Relaxed structures from a DFT study of these cases:
- a Ga dangling bond (backed by three N) with Si in place of the Ga near the interface of SiO2 on GaN(1-100)
- a Ga dangling bond (backed by three N) near the interface of SiO2 on GaN(1-100)

They can include metastable forms and reference structures, such as a clean host or a free molecule. Learned potentials proposed many of the starting structures, and made any amorphous part.

A periodic cell (Ga79H3N80O70Si36, charge +1, net moment 1 μB), relaxed in HSE06:
268
Lattice="12.7344 0 0 0 10.3688 0 -0.7418 0.9081 25.2844" pbc="T T T"
N 10.894 4.701 0.43
Ga 10.904 2.727 0.602
N 4.572 4.833 0.634
Ga 1.393 8.042 0.602
N 1.46 10.032 0.61
Ga 1.403 2.791 0.694
N 7.714 4.607 0.709
N 1.395 4.744 0.68
Ga 10.932 7.934 0.661
Ga 7.738 8.015 0.706
N 10.851 9.887 0.654
Ga 4.592 2.876 0.807
Ga 4.551 8.053 0.808
N 4.62 10.008 0.84
Ga 7.731 2.694 0.947
N 7.696 9.984 0.918
Ga 12.518 0.236 1.499
Ga 9.338 5.361 1.55
Ga 12.482 5.423 1.475
N 12.51 2.185 1.584
Ga 2.968 5.477 1.595
N 9.343 7.309 1.639
N 12.552 7.375 1.595
Ga 9.347 0.209 1.728
Ga 2.984 0.278 1.695
N 2.981 2.229 1.693
N 9.403 2.154 1.735
Ga 6.169 5.422 1.653
N 2.918 7.418 1.678
N 6.158 7.365 1.696
Ga 6.146 0.265 1.842
N 6.111 2.204 1.841
Ga 12.51 2.821 3.418
N 2.972 4.809 3.443
N 9.348 4.773 3.43
N 12.505 4.785 3.36
Ga 12.533 8.005 3.427
N 12.526 9.97 3.385
Ga 9.372 2.82 3.525
Ga 2.967 2.853 3.506
N 6.153 4.801 3.502
Ga 2.941 8.022 3.502
Ga 6.159 7.997 3.527
Ga 9.351 7.969 3.471
N 9.352 9.927 3.537
N 2.965 9.98 3.509
Ga 6.15 2.851 3.61
N 6.149 9.947 3.621
Ga 1.352 5.428 4.34
Ga 10.946 5.418 4.35
Ga 1.351 0.248 4.37
Ga 10.963 0.221 4.385
N 1.356 2.205 4.388
N 10.962 2.179 4.421
Ga 4.548 5.441 4.401
Ga 7.769 5.42 4.393
N 1.356 7.379 4.423
N 4.538 7.387 4.434
N 7.763 7.365 4.432
N 10.959 7.368 4.4
Ga 4.54 0.246 4.457
Ga 7.771 0.226 4.457
N 4.537 2.201 4.466
N 7.775 2.186 4.458
Ga 1.362 2.837 6.216
Ga 10.941 2.829 6.238
N 1.364 4.793 6.201
N 4.559 4.797 6.248
N 7.762 4.786 6.244
N 10.938 4.786 6.213
Ga 10.956 8.007 6.237
N 1.367 9.974 6.222
N 10.953 9.962 6.24
Ga 4.554 2.844 6.272
Ga 7.769 2.831 6.272
Ga 1.37 8.018 6.25
Ga 4.546 8.017 6.266
Ga 7.76 8.008 6.261
N 4.547 9.969 6.283
N 7.76 9.961 6.291
Ga 2.951 5.435 7.134
Ga 12.519 5.428 7.148
Ga 2.948 10.613 7.149
N 2.95 2.198 7.154
N 6.162 2.196 7.174
N 9.358 2.193 7.193
N 12.522 2.192 7.166
Ga 6.165 5.429 7.152
Ga 9.358 5.421 7.158
N -0.196 7.381 7.217
N 2.952 7.387 7.213
N 6.146 7.38 7.179
N 9.366 7.374 7.168
Ga -0.205 10.606 7.16
Ga 6.152 10.608 7.161
Ga 9.365 10.605 7.163
Ga -0.226 2.843 8.979
Ga 6.173 2.848 8.989
Ga 9.346 2.837 9.021
Ga 2.962 2.852 8.96
N -0.216 4.799 9.003
N 2.954 4.806 8.979
N 6.169 4.8 9.004
N 9.355 4.786 9.011
Ga 6.146 8.012 9.007
Ga 9.371 8.015 8.991
N -0.194 9.965 9.015
N 2.957 9.969 8.992
N 6.141 9.966 9.002
N 9.357 9.973 9.007
Ga -0.182 8.012 9.061
Ga 2.955 8.021 9.056
N 1.375 2.182 9.865
N 4.565 2.189 9.868
N 10.938 2.203 9.948
Ga 4.557 5.441 9.879
Ga 7.77 5.408 9.943
Ga 1.372 5.457 9.916
N 7.763 7.361 9.871
Ga 1.389 10.599 9.907
Ga 4.548 10.609 9.871
Ga 7.74 10.629 9.875
Ga 10.95 10.613 9.915
N 7.741 2.216 9.959
Ga 10.931 5.414 9.957
N 4.548 7.401 9.999
N 10.954 7.369 9.961
N 1.403 7.412 10.107
Ga 1.366 2.858 11.636
Ga 4.573 2.833 11.661
N 1.372 4.809 11.725
N 4.553 4.78 11.684
Ga 7.767 8.032 11.65
N 7.701 9.981 11.677
N 10.978 9.953 11.737
Ga 7.724 2.84 11.814
Ga 10.94 2.853 11.778
N 7.784 4.782 11.816
N 10.914 4.799 11.817
Ga 10.961 8 11.778
N 1.509 9.978 11.814
N 4.433 10.001 11.762
Ga 4.558 8.005 11.855
Ga 1.432 7.99 12.033
N 2.955 2.054 12.502
N -0.158 2.141 12.614
N 9.342 2.145 12.641
N 6.233 7.339 12.617
Si 2.978 10.62 12.571
Ga 9.329 10.582 12.587
N 6.093 2.141 12.725
Ga 2.985 5.38 12.667
Ga 6.14 5.37 12.665
N 9.318 7.432 12.651
Ga -0.193 10.558 12.717
Ga 6.141 10.562 12.685
Ga -0.207 5.358 12.765
Ga 9.347 5.449 12.822
N -0.228 7.324 12.909
N 3.096 7.347 13.095
H 9.372 2.406 13.626
O 2.882 4.319 14.101
Si 2.894 2.745 14.169
O 5.92 4.397 14.185
O 6.068 9.544 14.181
O 9.143 9.787 14.182
Si 0.044 2.739 14.254
Si 5.748 2.822 14.339
O -0.127 4.322 14.259
Si 6.363 7.976 14.264
Si 9.213 8.195 14.254
O -0.16 9.606 14.263
Si 12.164 8.08 14.52
O 9.499 5.079 14.597
O 1.503 2.192 14.763
O 4.278 2.249 14.8
Si 3.615 7.498 14.877
O 7.822 7.618 14.884
O 10.612 7.796 14.924
O 11.638 1.928 15.048
O 5.194 7.109 14.959
O 6.666 2.166 15.448
O 3.618 8.966 15.602
O 2.834 6.434 15.796
O 0.154 7.378 15.763
Si 9.373 4.737 16.166
O 7.906 4.16 16.465
Si 11.364 2.307 16.598
O 10.395 3.562 16.588
Si 7.277 2.739 16.83
O 8.252 1.52 17.148
O 0.042 2.717 17.245
Si 3.868 9.199 17.228
O 9.609 5.888 17.265
O 10.77 1.048 17.401
Si 2.781 6.419 17.439
Si 0.091 7.591 17.386
O 0.384 9.168 17.572
O 2.761 10.315 17.602
O 1.25 6.593 17.916
O 3.627 7.728 17.873
O 5.255 9.659 17.949
O 6.312 3.023 18.07
O 3.421 5.111 18.121
Si 9.361 1.097 18.2
O 11.483 7.288 18.198
Si 1.43 9.996 18.469
Si 10.115 6.554 18.644
Si 0.442 2.513 18.8
O 9.027 10.037 18.778
O 0.815 0.973 19.06
O 1.658 3.472 19.09
O 8.94 7.532 19.145
O 9.425 2.247 19.333
Si 3.107 4.056 19.324
O 4.166 2.854 19.378
Si 5.747 2.595 19.515
O 1.857 9.003 19.642
Si 5.617 9.878 19.55
O 11.957 2.95 19.738
O 6.046 1.045 19.779
Si 8.543 8.927 19.828
O 10.434 5.621 19.948
O 6.924 9.008 19.995
Si 10.613 2.405 20.427
O 4.303 9.611 20.478
O 6.399 3.42 20.749
O 3.114 4.732 20.778
Si 2.924 8.806 20.819
O 3.36 7.277 20.916
O 10.912 0.925 20.957
O 8.173 5.326 21.169
O 5.487 5.818 21.227
O 9.407 9.138 21.199
Si 9.772 5.086 21.337
O 10.115 3.509 21.485
Si 3.89 5.912 21.522
Si 6.698 4.789 21.552
O 12.048 8.997 21.778
Si 10.707 9.927 21.789
O 2.05 9.178 22.114
O 10.349 5.764 22.724
Si 0.579 9.301 22.784
O 3.489 5.805 23.098
O 0.31 10.882 23.123
O 6.707 4.681 23.175
O 10.517 10.431 23.306
O 8.208 11.039 23.844
O 2.626 0.884 23.862
O 5.425 11.066 23.905
O 8.274 6.606 23.967
Si 9.879 6.464 24.116
O 5.631 6.815 24.146
O 0.563 8.441 24.147
Si 9.74 1.034 24.294
Si 1.094 1.288 24.27
Si 6.902 5.854 24.261
O 10.084 2.595 24.38
O 0.789 2.849 24.379
Si 4.04 6.62 24.368
O 10.446 7.919 24.388
Si 4.028 1.296 24.512
O 3.478 8.095 24.53
H 7.041 8.727 24.477
Si 6.856 1.166 24.557
O 4.072 2.888 24.556
O 6.944 2.737 24.673
H 0.684 5.984 24.998

A periodic cell (Ga79H3N80O70Si36), relaxed in HSE06:
268
Lattice="12.7344 0 0 0 10.3688 0 -0.7418 0.9081 25.2844" pbc="T T T"
N 10.895 4.705 0.424
Ga 10.905 2.731 0.601
N 4.574 4.837 0.634
Ga 1.393 8.047 0.607
N 1.462 10.038 0.608
Ga 1.404 2.796 0.695
N 7.715 4.611 0.704
N 1.396 4.749 0.678
Ga 10.932 7.937 0.66
Ga 7.738 8.019 0.704
N 10.851 9.892 0.653
Ga 4.593 2.88 0.809
Ga 4.551 8.056 0.808
N 4.621 10.012 0.835
Ga 7.732 2.698 0.947
N 7.697 9.988 0.912
Ga 12.519 0.24 1.502
Ga 9.338 5.364 1.549
Ga 12.482 5.426 1.476
N 12.511 2.19 1.58
Ga 2.969 5.481 1.598
N 9.343 7.313 1.634
N 12.551 7.379 1.593
Ga 9.347 0.214 1.728
Ga 2.986 0.283 1.696
N 2.982 2.234 1.69
N 9.404 2.158 1.73
Ga 6.171 5.426 1.655
N 2.919 7.423 1.675
N 6.159 7.369 1.691
Ga 6.147 0.269 1.841
N 6.113 2.207 1.838
Ga 12.51 2.825 3.419
N 2.972 4.812 3.438
N 9.349 4.776 3.423
N 12.504 4.788 3.354
Ga 12.532 8.008 3.428
N 12.527 9.973 3.379
Ga 9.372 2.823 3.525
Ga 2.967 2.856 3.507
N 6.154 4.803 3.497
Ga 2.942 8.026 3.504
Ga 6.159 8 3.528
Ga 9.351 7.972 3.472
N 9.352 9.931 3.53
N 2.966 9.983 3.503
Ga 6.15 2.854 3.611
N 6.15 9.95 3.614
Ga 1.352 5.43 4.342
Ga 10.963 0.224 4.386
Ga 1.352 0.251 4.372
N 1.356 2.207 4.381
N 10.962 2.182 4.415
Ga 4.548 5.444 4.403
Ga 7.769 5.423 4.394
Ga 10.946 5.42 4.351
N 1.356 7.382 4.416
N 4.54 7.389 4.427
N 7.763 7.367 4.426
N 10.958 7.371 4.394
Ga 4.541 0.248 4.459
Ga 7.771 0.228 4.458
N 4.538 2.204 4.46
N 7.776 2.188 4.451
Ga 1.362 2.837 6.219
Ga 10.942 2.83 6.24
N 1.363 4.793 6.194
N 4.56 4.797 6.241
N 7.763 4.786 6.236
N 10.938 4.787 6.204
Ga 10.957 8.009 6.238
N 1.366 9.975 6.212
N 10.953 9.963 6.23
Ga 4.553 2.843 6.274
Ga 7.768 2.832 6.274
Ga 1.37 8.019 6.251
Ga 4.546 8.018 6.268
Ga 7.759 8.01 6.263
N 4.547 9.969 6.274
N 7.76 9.962 6.281
N 2.95 2.198 7.144
Ga 2.951 5.434 7.137
N 6.163 2.197 7.165
N 9.358 2.193 7.185
N 12.52 2.192 7.158
Ga 6.165 5.428 7.154
Ga 9.358 5.421 7.157
Ga 12.519 5.428 7.15
N -0.197 7.38 7.208
N 2.952 7.385 7.202
N 6.147 7.379 7.17
N 9.366 7.374 7.16
Ga -0.203 10.605 7.163
Ga 2.947 10.611 7.155
Ga 6.15 10.607 7.164
Ga 9.365 10.604 7.163
Ga -0.221 2.837 8.982
Ga 2.96 2.841 8.964
Ga 6.166 2.842 8.992
Ga 9.345 2.833 9.023
N -0.218 4.795 8.994
N 2.953 4.799 8.97
N 6.169 4.795 8.995
N 9.354 4.784 9.001
Ga 6.141 8.014 9.008
Ga 9.372 8.015 8.991
N -0.195 9.964 8.999
N 2.955 9.965 8.978
N 6.141 9.964 8.988
N 9.356 9.972 8.997
Ga -0.177 8.015 9.062
Ga 2.955 8.021 9.058
N 1.372 2.177 9.855
N 4.564 2.184 9.857
N 10.937 2.2 9.94
Ga 4.555 5.435 9.88
Ga 7.768 5.405 9.938
Ga 1.373 5.452 9.916
N 7.764 7.358 9.86
Ga 1.397 10.586 9.935
Ga 4.537 10.596 9.898
Ga 7.734 10.623 9.874
Ga 10.953 10.608 9.911
N 7.74 2.211 9.95
Ga 10.932 5.411 9.954
N 4.548 7.391 9.987
N 10.955 7.366 9.952
N 1.403 7.404 10.094
Ga 1.391 2.838 11.64
Ga 7.765 8.033 11.644
Ga 4.542 2.812 11.664
N 1.368 4.804 11.716
N 4.556 4.772 11.675
N 4.443 9.991 11.739
N 7.703 9.98 11.673
N 10.972 9.952 11.727
Ga 7.713 2.831 11.812
Ga 10.945 2.845 11.778
N 7.785 4.775 11.801
N 10.911 4.795 11.808
Ga 4.555 8.028 11.849
Ga 10.965 8.003 11.773
N 1.49 9.972 11.788
Ga 1.439 8.017 12.034
N 2.952 2.075 12.504
N -0.159 2.14 12.61
N 9.339 2.141 12.633
Ga 6.136 5.368 12.648
N 6.236 7.334 12.602
N 9.32 7.423 12.639
Ga 9.327 10.576 12.584
N 6.09 2.137 12.718
Ga -0.202 5.359 12.749
Ga 2.986 5.374 12.663
Ga -0.169 10.546 12.697
Ga 6.104 10.548 12.665
Ga 9.344 5.441 12.811
Si 2.972 10.526 12.816
N -0.229 7.323 12.902
N 3.098 7.333 13.09
H 9.368 2.405 13.617
O 2.878 4.337 14.11
Si 0.043 2.748 14.243
Si 2.895 2.752 14.151
O -0.16 4.33 14.249
O 5.959 4.402 14.176
Si 6.369 7.968 14.248
Si 9.215 8.178 14.245
O 6.106 9.538 14.177
O 9.162 9.771 14.179
Si 5.751 2.829 14.325
O -0.227 9.611 14.261
Si 12.15 8.075 14.507
O 9.469 5.053 14.591
O 1.497 2.236 14.779
O 4.285 2.299 14.818
O 5.198 7.102 14.941
Si 3.62 7.51 14.867
O 7.826 7.598 14.875
O 10.604 7.754 14.923
O 11.637 1.94 15.049
O 6.683 2.172 15.431
O 3.658 8.944 15.655
O 2.845 6.45 15.807
O 0.154 7.388 15.756
Si 9.361 4.734 16.162
O 7.898 4.164 16.506
Si 11.361 2.313 16.592
O 10.382 3.563 16.598
Si 7.266 2.734 16.823
O 8.238 1.515 17.16
O 0.029 2.728 17.26
O 9.61 5.894 17.255
Si 3.886 9.177 17.261
O 10.766 1.054 17.4
Si 2.785 6.42 17.441
Si 0.097 7.592 17.374
O 0.401 9.166 17.579
O 2.79 10.305 17.646
O 1.248 6.589 17.912
O 3.626 7.715 17.925
O 5.275 9.636 17.986
O 6.287 2.997 18.062
O 3.416 5.104 18.125
Si 9.36 1.103 18.198
O 11.487 7.295 18.193
Si 1.44 9.993 18.48
Si 10.118 6.559 18.63
Si 0.437 2.51 18.805
O 9.032 10.047 18.797
O 0.812 0.97 19.061
O 1.654 3.466 19.104
O 8.944 7.538 19.142
O 9.426 2.254 19.334
Si 3.102 4.053 19.327
O 4.159 2.85 19.4
Si 5.741 2.588 19.515
Si 5.624 9.872 19.578
O 1.845 9.01 19.671
O 6.043 1.043 19.808
O 11.962 2.947 19.759
Si 8.552 8.928 19.836
O 10.433 5.626 19.94
O 6.936 9.011 20.029
Si 10.609 2.41 20.43
O 4.31 9.604 20.507
O 6.405 3.427 20.738
O 3.107 4.732 20.783
Si 2.924 8.807 20.835
O 3.351 7.277 20.936
O 10.902 0.93 20.969
O 8.17 5.338 21.164
O 5.481 5.818 21.227
O 9.418 9.128 21.207
Si 9.77 5.095 21.328
O 10.107 3.517 21.484
Si 6.698 4.793 21.545
Si 3.885 5.908 21.526
O 12.056 9.003 21.781
Si 10.711 9.928 21.795
O 2.058 9.182 22.136
O 10.348 5.773 22.717
Si 0.582 9.307 22.79
O 3.489 5.797 23.104
O 0.311 10.889 23.125
O 6.71 4.683 23.169
O 10.52 10.429 23.312
O 8.21 11.045 23.839
O 2.627 0.896 23.859
O 5.426 11.074 23.9
O 8.273 6.608 23.96
Si 9.878 6.468 24.112
O 5.632 6.816 24.139
O 0.558 8.445 24.151
Si 9.742 1.036 24.295
Si 1.095 1.296 24.271
Si 6.903 5.854 24.257
O 10.087 2.598 24.376
O 0.789 2.857 24.378
Si 4.041 6.62 24.37
O 10.442 7.923 24.384
Si 4.03 1.303 24.511
O 3.481 8.097 24.527
H 7.038 8.732 24.474
Si 6.859 1.171 24.555
O 4.075 2.895 24.555
O 6.948 2.743 24.67
H 0.685 5.99 24.996
